First-principles data

According to PBE, A15 Nb3Si (Pm-3n) has a bulk elastic modulus of 181 GPa.